Computed values

When Li3CoFeS4 in No. 1 is calculated with r2SCAN, the average volume per atom is 18.3 Å^3/atom.
When Ti4MnGa3 in P4/mmm is calculated with r2SCAN, the average volume per atom is 15.7 Å^3/atom.
We ran r2SCAN+rVV10 on YSbSe4 in P21/m and found that its average volume per atom is 27.8 Å^3/atom.
We ran r2SCAN on SrLaAlTiO6 in No. 146 and found that its average volume per atom is 11.4 Å^3/atom.
When ordered Ga0.6Al0.4N in No. 187 is calculated with r2SCAN, the average volume per atom is 12.0 Å^3/atom.
When Y3InN4 in Cmcm is calculated with r2SCAN, the average volume per atom is 14.7 Å^3/atom.
When La2CuMnO5 in No. 187 is calculated with r2SCAN+U, the average volume per atom is 16.0 Å^3/atom.
When CaMg2N2 in No. 164 is calculated with r2SCAN, the average volume per atom is 13.1 Å^3/atom.
We ran r2SCAN+rVV10 on Co2PdBi in No. 139 and found that its average volume per atom is 15.4 Å^3/atom.
We ran r2SCAN on YHf3N5 in No. 63 and found that its average volume per atom is 12.6 Å^3/atom.
We ran r2SCAN+U on Ba3MnAsF5 in P63mc and found that its average volume per atom is 21.6 Å^3/atom.
When YRu3P4 in No. 14 is calculated with r2SCAN+rVV10, the average volume per atom is 15.2 Å^3/atom.
We ran r2SCAN on LuOsPd in No. 2 and found that its average volume per atom is 17.8 Å^3/atom.
When Pb2PoS in P-3m1 is calculated with r2SCAN, the average volume per atom is 32.0 Å^3/atom.
We ran r2SCAN+rVV10 on MoSe3 in No. 5 and found that its average volume per atom is 23.8 Å^3/atom.
When Mn3Ir25 in No. 146 is calculated with r2SCAN, the average volume per atom is 14.1 Å^3/atom.